DFT results

Calculations on the YRu2Ge2 (1 0 0) surface (space group I4/mmm) (8.4 Å thick) with WC yield an electronic density of states near the Fermi level (within about 0.2 eV) of 0.886 states/eV per atom.
Calculations on the MgAg2Cu (1 1 0) surface (space group Fm-3m) (11.1 Å thick) with HSE06 hybrid DFT yield an electronic density of states near the Fermi level (within about 0.2 eV) of 0.273 states/eV per atom.
Calculations on the (101) surface of RhPt4Al5 (space group P4/m) (11.3 Å film) with HSE06 hybrid DFT yield an electronic density of states near the Fermi level (within about 0.2 eV) of 0.271 states/eV per atom.
With r2SCAN meta-GGA, we obtain for the ScPtAl (0 0 1) surface (space group Pnma) (15.0 Å thick) an electronic density of states near the Fermi level (within about 0.2 eV) of 0.542 states/eV per atom.
With HSE06 hybrid DFT, we obtain for LaPtPdIn (space group P63mc) an electronic density of states near the Fermi level (within about 0.2 eV) of 0.442 states/eV per atom.
Calculations on a (100)-oriented film of ZrAuCu (around 8 angstroms thick, outermost gold swapped out for platinum) with r2SCAN meta-GGA yield an electronic density of states near the Fermi level (within about 0.2 eV) of 0.587 states/eV per atom, a spin polarisation near the Fermi level of 20.02 % and a largest local magnetic moment (spin contribution) of 0.501 Bohr magnetons.
Calculations on Sr2Cu2CoO2Se2 (space group I4/mmm) with DFT (PBEsol) yield an electronic density of states near the Fermi level (within about 0.2 eV) of 0.467 states/eV per atom, a spin polarisation near the Fermi level of -73.84 % and a largest local magnetic moment (spin contribution) of 1.850 Bohr magnetons.
With r2SCAN meta-GGA, we obtain for the (10-11) surface of Pd2AuSn4 (space group R-3m) (7.5 Å film) an electronic density of states near the Fermi level (within about 0.2 eV) of 0.358 states/eV per atom.
With DFT (PBEsol), we obtain for Ca2N2I (space group C2/c) an electronic density of states near the Fermi level (within about 0.2 eV) of 0.407 states/eV per atom.
With HSE06 hybrid DFT, we obtain for a (0001)-oriented film of CoNi3Cu2 (around 12 angstroms thick, outermost nickel swapped out for palladium) (remark: doubtful: the run may have ended in a false, metastable or unconverged electronic or spin state) an electronic density of states near the Fermi level (within about 0.2 eV) of 0.260 states/eV per atom, a spin polarisation near the Fermi level of -20.82 % and a largest local magnetic moment (spin contribution) of 2.405 Bohr magnetons.
With HSE06 hybrid DFT, we obtain for LiCeSn2 (space group Cmcm) an electronic density of states near the Fermi level (within about 0.2 eV) of 0.235 states/eV per atom, a spin polarisation near the Fermi level of 3.22 % and a largest local magnetic moment (spin contribution) of 1.013 Bohr magnetons.
Calculations on HfVGa (space group P4/nmm) with DFT-LDA yield an electronic density of states near the Fermi level (within about 0.2 eV) of 0.893 states/eV per atom.
Calculations on the BaLaSi2 (1 0 0) surface (space group Cmcm) (6.8 Å thick) with r2SCAN meta-GGA yield an electronic density of states near the Fermi level (within about 0.2 eV) of 0.816 states/eV per atom.
With DFT-LDA, we obtain for the Mg2PtSn (0001) surface (space group P63/mmc) (4.2 Å thick) (remark: doubtful) an electronic density of states near the Fermi level (within about 0.2 eV) of 0.363 states/eV per atom.
With r2SCAN+SOC, we obtain for the Sc3Zr (11-20) surface (space group P-6m2) (6.5 Å thick) an electronic density of states near the Fermi level (within about 0.2 eV) of 1.654 states/eV per atom.
Calculations on the Ti4Ru5Al (1 0 1) surface (space group P4/mmm) (6.0 Å thick) with r2SCAN meta-GGA yield an electronic density of states near the Fermi level (within about 0.2 eV) of 0.447 states/eV per atom.
With HSE03+SOC, we obtain for a (001)-oriented film of TiZnBi (~14 Å thick ({001} of the parent tetragonal lattice)) an electronic density of states near the Fermi level (within about 0.2 eV) of 0.475 states/eV per atom.
Calculations on CuPbF6 (space group R-3) with DFT-LDA yield an electronic density of states near the Fermi level (within about 0.2 eV) of 0.358 states/eV per atom, a spin polarisation near the Fermi level of -98.79 % and a largest local magnetic moment (spin contribution) of 0.787 Bohr magnetons.
Calculations on a 2D form of TaMoS3Se (space group Pmc21) (2L) with rVV10 yield an electronic density of states near the Fermi level (within about 0.2 eV) of 0.473 states/eV per atom.
With optB88-vdW, we obtain for ZrAg5 (space group C2/m) an electronic density of states near the Fermi level (within about 0.2 eV) of 0.478 states/eV per atom.
With DFT (PBEsol), we obtain for the Ni3P (0 0 1) surface (space group Cmcm) (9.9 Å thick) an electronic density of states near the Fermi level (within about 0.2 eV) of 0.610 states/eV per atom.
With r2SCAN meta-GGA, we obtain for the FeCo5Ga6 (0 0 1) surface (space group Immm) (18.1 Å thick) an electronic density of states near the Fermi level (within about 0.2 eV) of 0.469 states/eV per atom.
Calculations on the MoPt2 (1 1 0) surface (space group Immm) (11.3 Å thick) with r2SCAN meta-GGA yield an electronic density of states near the Fermi level (within about 0.2 eV) of 0.787 states/eV per atom.
With WC, we obtain for the ZrNiSi (0 0 1) surface (space group P4/nmm) (19.0 Å thick) an electronic density of states near the Fermi level (within about 0.2 eV) of 0.576 states/eV per atom.